Calculated properties

According to PBE0@PBE, a (0 1 0)-oriented surface of ordered Hf0.5Zr0.5O2 [P21/m] (7.1 Å thick layer) has a calculated Eg^dir of 6.363 eV.
At the PBE+D3(BJ) level, Ag4BrClI2 [I4mm] shows a ΔEf of -0.40 eV per atom.
At the PBE level, neutral Ge on the Si site (Ge(Si)) (next to 2 Ge and 8 Mo) in Mo8V2Ge3Si3 [C2] (cell size N_atoms = 32) shows a D(E) averaged from about 0.4 eV below to about 0.4 eV above EF of 0.644 states/eV per atom.
At the r2SCAN level, a two-dimensional crystal of CdCl2 [R-3m] (2-layer slab) shows an E_vac − E_CBM of 3.90 eV.
According to optB88-vdW, a neutral Mo vacancy (site 2 of 2) in NbMoN2 [P3m1] (32-atom cell) has a D(E) averaged from about 0.4 eV below to about 0.4 eV above EF of 0.358 states/eV per atom.
According to GFN1-xTB (tight binding), neutral Mo on the W site (MoW) (site 1 of 2) in MoW2NbS8 [P3m1] (cell size N_atoms = 36) has a D(E) averaged from about 0.4 eV below to about 0.4 eV above EF of 0.252 states/eV per atom.
According to PBEsol, neutral Ge on the S site (GeS) in Ge3SSeTe [P3m1] (24-atom supercell, referenced to the pure elements) has a formation enthalpy of 1.34 eV.
At the optB88-vdW level, a neutral missing In atom (VIn) in AlGaIn2O6 [P-6m2] (30-atom supercell, referenced to the pure elements) (remark: doubtful: it includes the strain energy of another functional's geometry) shows a formation enthalpy of 8.84 eV.
According to PBE, the (11-20) surface of InAlSb2 [R3m] (9.0 Å film) (remark: doubtful: it includes the strain energy of another functional's geometry) has a γ_surf of 0.39 J/m2.
At the HSE06 level, a thin (11-20)-oriented layer of Mg2SrCO (≈8-Å-thick layer with the outermost Sr substituted by Pb, indices in the ordered crystal's lattice basis) shows an IP of 4.26 eV.
According to PBEsol, a neutral missing S atom (VS) in B1 MgS (32-atom host supercell, Mg-rich regime) has a formation enthalpy of 1.26 eV.
According to PET-OMat-S (machine-learned potential), D019 SnTi3 [P63/mmc] has a volume of 18.0 Å3/atom.
According to r2SCAN+rVV10, a neutral missing Mo atom (VMo) in cubic Laves phase Mo2Zr (24-atom host supercell, Mo-rich regime) (remark: doubtful: it includes the strain energy of another functional's geometry) has a formation enthalpy of 3.79 eV.
At the rVV10 level, a (0 0 1)-oriented surface of Cr2TiSi6 [C222] (6.3 Å thick layer) (remark: doubtful: it includes the strain energy of another functional's geometry) shows a γ_surf of 2.08 J/m2.
At the PBEsol level, CrTiC2 [R-3m] shows a volume of 8.9 Å3/atom.
At the PET-OMat-S (machine-learned potential) level, MnTe2 [Pa-3] shows a ΔEf of -0.19 eV per atom. Measurements on it find a formation enthalpy of -123.4 kJ/mol (cubic, 298 K).
According to PBE, a (0 0 1)-oriented surface of argutite (GeO2) (8.7 Å thick layer) has an E_vac − E_CBM of 6.37 eV.
At the PBE+D3 level, InS [P-6m2] (+3% biaxial strain in the (0001) plane) shows a calculated largest spacing between adjacent energy levels near the Fermi level of 0.238 eV and a calculated energy separation between the highest filled and lowest empty states of 0.238 eV. As measured, unstrained InS (orthorhombic, Pnnm) has a band gap of 1.9 eV.
At the PBEsol level, the (100) surface of CoF2 [P42/mnm] (4.6 Å film) shows an E_vac − E_CBM of 5.47 eV.
At the PBE level, the (110) surface of Mg2Si [Fm-3m] (6.7 Å film) shows a γ_surf of 0.87 J/m2.
According to LDA, a (0001)-oriented surface of 2H-Au (7.3 Å thick layer) (remark: doubtful: it includes the strain energy of another functional's geometry) has a γ_surf of 1.12 J/m2. Measurements on Au (Fm-3m) find a mean surface energy of 1.41 J/m² (near melting point).
According to PBEsol, a (0 0 1)-oriented surface of WNb [P21/m] (21.2 Å thick layer) (remark: doubtful: it includes the strain energy of another functional's geometry) has a γ_surf of 3.00 J/m2.
At the LDA level, a (1 0 0)-oriented surface of Ir2MoZrSi2 [Pmn21] (5.7 Å thick layer) (remark: doubtful: it includes the strain energy of another functional's geometry) shows a γ_surf of 3.16 J/m2.
According to PBE, Cu3InO2 [R-3m] has a volume of 16.6 Å3/atom.